{"compound": "amorphous antimony-selenium (59 at.% Sb and 41 at.% Se)", "method": "r2SCAN with HSE06's shift", "remark": "a learned potential made the glass; this method failed a lab check: Tauc gap, between like materials", "computed Tauc-plot optical bandgap [eV]": 0.526}
{"compound": "a-Al28.6Te9.5O61.9", "method": "r2SCAN with HSE06's shift", "remark": "a learned potential made the glass", "computed Tauc-plot optical bandgap [eV]": 4.185, "RI at 633 nm": 1.837}
{"compound": "amorphous silicon-selenium (13 at.% Si and 87 at.% Se)", "method": "r2SCAN with HSE06's shift", "remark": "a learned potential made the glass; this method failed a lab check: Tauc gap, between like materials", "computed Tauc-plot optical bandgap [eV]": 1.569}
{"compound": "a-Hf23Sr8.5Lu5.6O62.9", "method": "r2SCAN with HSE06's shift", "remark": "a learned potential made the glass", "computed Tauc-plot optical bandgap [eV]": 5.437, "RI at 633 nm": 1.998}
{"compound": "amorphous silicon-tellurium-sulfur (46 at.% Si, 31 at.% Te and 23 at.% S)", "method": "r2SCAN with HSE06's shift", "remark": "a learned potential made the glass; this method failed a lab check: Tauc gap, between like materials", "computed Tauc-plot optical bandgap [eV]": 1.243}
{"compound": "amorphous phosphorus-tellurium-selenium (9 at.% P, 65 at.% Te and 26 at.% Se)", "method": "r2SCAN with HSE06's shift", "remark": "a learned potential made the glass; this method failed a lab check: Tauc gap, between like materials", "computed Tauc-plot optical bandgap [eV]": 0.589}
{"compound": "amorphous Si16Te84", "method": "r2SCAN with HSE06's shift", "remark": "a learned potential made the glass; this method failed a lab check: Tauc gap, between like materials", "computed Tauc-plot optical bandgap [eV]": 0.663}
{"compound": "a-Zr21.9Hf8.7Ba4.2O65.3", "method": "r2SCAN with HSE06's shift", "remark": "a learned potential made the glass", "computed Tauc-plot optical bandgap [eV]": 5.173, "RI at 633 nm": 2.099}
{"compound": "amorphous Hf53Al27Si20 oxide", "method": "r2SCAN with HSE06's shift", "remark": "a learned potential made the glass", "computed Tauc-plot optical bandgap [eV]": 5.745, "RI at 633 nm": 1.863}
{"compound": "amorphous Mg/Ge-doped SiO2 (14 cation % Mg and 8 cation % Ge)", "method": "r2SCAN with HSE06's shift", "remark": "a learned potential made the glass", "computed Tauc-plot optical bandgap [eV]": 5.795, "RI at 633 nm": 1.510}
{"compound": "amorphous germanium-arsenic-tellurium (30 at.% Ge, 39 at.% As and 31 at.% Te)", "method": "r2SCAN with HSE06's shift", "remark": "a learned potential made the glass; this method failed a lab check: Tauc gap, between like materials", "computed Tauc-plot optical bandgap [eV]": 0.420}
{"compound": "a-Si32.9Ca8.8O25.7N32.7", "method": "r2SCAN with HSE06's shift", "remark": "a learned potential made the glass", "computed Tauc-plot optical bandgap [eV]": 5.020, "RI at 633 nm": 1.825}